Computed values

With DFT-r2SCAN, we obtain for In4Eu in C2/m a plasma frequency of 3.18 eV, a rms Fermi velocity of 5.41 ×10⁵ m/s, a resistivity times mean free path of 28.2 ×10⁻¹⁶ Ω m², a lowest plasma frequency of 3.01 eV, a highest plasma frequency of 3.39 eV and a resistivity times mean free path along best axis of 25.5 ×10⁻¹⁶ Ω m². Calculations on Ga12Zn6Au in R-3 with DFT-r2SCAN yield a resistivity times mean free path along worst axis of 16.8 ×10⁻¹⁶ Ω m². With DFT-r2SCAN, we obtain for Mn2Pd8In in C2/m a bulk modulus of 158 GPa. With r²SCAN+rVV10, we obtain for C13H13O5PW in P-1 a cohesive energy with spin-orbit coupling of 5.03 eV/atom. With r²SCAN+U+rVV10, we obtain for Li2MoCl6 in R-3 a magnetisation of 0.12 T. With DFT-r2SCAN, we obtain for AlGa2Ti5 in I4/mmm an interband ε2 (0.5 eV) of 55, an interband ε2 (0.75 eV) of 59, an interband ε2 (1 eV) of 54, an interband ε2 (1.25 eV) of 28, an interband ε2 (1.5 eV) of 26 and an interband ε2 (2 eV) of 18. Calculations on Ce5LiS8 in I-4 with DFT-r2SCAN yield a formation energy of -2.3 eV per atom. Calculations on Pa2RhC2 in I4/mmm with DFT-r2SCAN yield a theoretical band gap with spin-orbit coupling of 0.00 eV. Calculations on Pd2Zr3 in P4/mbm with DFT-r2SCAN yield a nearest neighbours (Zr–Pd) of 2.77 Å. Calculations on TiGaInF6 in C2 with r²SCAN+U yield an electrons per atom (filled shells, Ga 4p) of 0.6, a band centre from the valence band top (filled shells, Ga 4p) of -3.38 eV, an electrons per atom (filled shells, Ti 3d) of 1.7, a band centre from the valence band top (filled shells, Ti 3d) of -5.78 eV, an electrons per atom (filled shells, F 2p) of 5.5 and a band centre from the valence band top (filled shells, F 2p) of -4.73 eV. With DFT-r2SCAN, we obtain for W2Sr3O9 in C2/c an electron mass (at 2° from the normal to the bc plane) of 1.1 m_e, an electron mass (along b) of 1.4 m_e and an electron mass (at 2° from c) of 1.8 m_e. Calculations on Rb3CeP2O8 in P-3m1 with r²SCAN+U yield a mean Bader basin volume (Rb) of 25.8 Å³, a mean Bader basin volume (Ce) of 18.0 Å³, a mean Bader basin volume (P) of 2.8 Å³ and a mean Bader basin volume (O) of 17.4 Å³. With r²SCAN+U, we obtain for TlHg2UCl6 in Fm-3m an electron effective mass of 23.00 electron masses. With DFT-r2SCAN, we obtain for Sc8P3NSe4 in R-3m a permittivity at 633 nm (ε1) of 6.7 and a permittivity at 633 nm (ε2) of 6.0. Calculations on C7H11NOS in P-1 with r²SCAN+rVV10 yield an electron effective mass of 3.60 electron masses. With r²SCAN+U+rVV10, we obtain for CsNpVI6 in P312 a site moments (Np) of 3.83 μB and a site moments (V) of -2.70 μB.